PBE+D3(BJ) predicts that Al2SeS (P-6m2) has an energy relative to the P-3m1 order of 0.240 meV/atom. optB88-vdW gives Zr4Al2CO (P-31m, #162) (remark: doubtful: it includes the strain energy of another functional's geometry) an energy relative to the P-3m1 order of -40.34 meV/atom. revPBE predicts that Cu2AlGaO4 (P-31m, #162) (remark: doubtful: it includes the strain energy of another functional's geometry) has an energy relative to the P-3m1 order of -5.700 meV/atom. r2SCAN+SOC gives HfNbAlC (P-6m2) (P-6m2 order with 33% unlike pairs) (remark: doubtful: it includes the strain energy of another functional's geometry) an energy relative to the P-3m1 order of -22.36 meV/atom. PET-OMat-S (machine-learned potential) predicts that ordered Hf0.5Zr0.5N (R-3m, #166) has an energy relative to the P-3m1 order of -10.04 meV/atom. vdW-DF gives Hf4CNS2 (P312, #149) (remark: doubtful: it includes the strain energy of another functional's geometry) an energy relative to the P-3m1 order of -13.22 meV/atom. LDA predicts that ordered Sn0.75Ge0.25Se2 (P2/m, #10) (remark: doubtful: it includes the strain energy of another functional's geometry) has an energy relative to the P-3m1 order of 1.063 meV/atom. LDA gives NbTiAlC (P-6m2, #187) (remark: doubtful: it includes the strain energy of another functional's geometry) an energy relative to the P-3m1 order of -23.92 meV/atom. r2SCAN gives MgZnO2 (R-3m) an energy relative to the P-3m1 order of -1.474 meV/atom. LDA predicts that YInN2 (P3m1, #156) (remark: doubtful: it includes the strain energy of another functional's geometry) has an energy relative to the P-3m1 order of -8.694 meV/atom. LDA predicts that TiMo2N3 (P63/mmc, #194) (remark: doubtful: it includes the strain energy of another functional's geometry) has an energy relative to the P-3m1 order of -3.884 meV/atom. rev-vdW-DF2 gives ordered W0.5Mo0.5Te2 (P-6m2, #187) an energy relative to the P-3m1 order of -0.005 meV/atom. PET-MAD-S 1.6 (machine-learned potential) gives Sc2Ge2Te5 (P3m1, #156) (P3m1 order with 14% unlike pairs) (remark: doubtful: it includes the strain energy of another functional's geometry) an energy relative to the P-3m1 order of -5.961 meV/atom. SevenNet-0 (machine-learned potential) predicts that CaMgCl4 (C2/m, #12) (C2/m order with 50% unlike pairs) (remark: doubtful: it includes the strain energy of another functional's geometry) has an energy relative to the P-3m1 order of -11.80 meV/atom. rev-vdW-DF2 predicts that HfNb3S8 (P2/m) (remark: doubtful: it includes the strain energy of another functional's geometry) has an energy relative to the P-3m1 order of 0.418 meV/atom. PBE0 gives ScGaN2 (P3m1) (remark: doubtful: it includes the strain energy of another functional's geometry) an energy relative to the P-3m1 order of -1.506 meV/atom. PW91 gives WMo2N3 (P63/mmc, #194) (remark: doubtful: it includes the strain energy of another functional's geometry) an energy relative to the P-3m1 order of -0.151 meV/atom. AM05 predicts that ZrMo3N4 (P-6m2, #187) (P3m1 order with 6% unlike pairs) (remark: doubtful: it includes the strain energy of another functional's geometry) has an energy relative to the P-3m1 order of 23.22 meV/atom. r2SCAN+rVV10 gives Zr2CN (P3m1, #156) (remark: doubtful: it includes the strain energy of another functional's geometry) an energy relative to the P-3m1 order of -18.97 meV/atom. rigid-ion Morse (force field) gives Mg2ZnO3 (P63/mmc, #194) an energy relative to the P-3m1 order of 0.728 meV/atom. LDA gives Cu2CdSnO4 (P312, #149) (remark: doubtful: it includes the strain energy of another functional's geometry) an energy relative to the P-3m1 order of -217.6 meV/atom. SCAN predicts that NbMo2N3 (P-6m2) (remark: doubtful: it includes the strain energy of another functional's geometry) has an energy relative to the P-3m1 order of 2.575 meV/atom. PBE gives Zr4Al2CN (P-31m, #162) (remark: doubtful: it includes the strain energy of another functional's geometry) an energy relative to the P-3m1 order of -17.49 meV/atom. PBEsol gives ordered Sc0.5In0.5N (P3m1, #156) (remark: doubtful: it includes the strain energy of another functional's geometry) an energy relative to the P-3m1 order of 9.007 meV/atom.